| Crystal | Space group | Theory | Unscreened free-electron (Drude) plasma energy [eV] | Minimum unscreened plasma energy over polarizations [eV] | Position of the lowest plasmon resonance [eV] | Solar energy absorption of an opaque layer [%] | Visible light transmittance of a 10 nm film [%] | Hyperbolic bandwidth [eV] |
|---|---|---|---|---|---|---|---|---|
| Ga3NiSc2 | Cm | DFT-r2SCAN | 3.36 | 3.04 | 14.58 | 45 | 27 | 0.00 |